Computed values

We ran r2SCAN on an O atom (bonded to 1 In and 2 Ga; 2.74 Å from the defect) at an O vacancy holding one H (charge -1; as H on metal; the missing O was bonded to 2 Ga and 1 Zn; nearest metals Ga at 1.6 Å, Zn at 1.6 Å, Ga at 1.9 Å, Zn at 3.6 Å and Ga at 3.8 Å) in InGaZnO4 in the amorphous phase (remark: not checked against measurements; a learned potential made the glass; metals trap two of the electrons, and in HSE06 such forms are almost never as stable as charge +1; includes a lasting rearrangement of the glass; without the cell's charged background, about 0.2 eV higher per unit of positive charge; with the core hole its sign may differ) and found that its initial-state O 1s binding-energy shift (relative to its element's mean in the defect-free film) is 0.32 eV and its initial-state O 1s binding-energy shift (relative to the same atom without the defect) is -0.04 eV.